Calculated properties

Ag monomer at a close-packed step on Rh(100); PBEsol; distance to the nearest Rh atom (at the step's foot): 2.73 Å; Bader charge (at the step's foot): 0.08 e; magnitude of its Hirshfeld spin moment (at the step's foot): 0.00 μB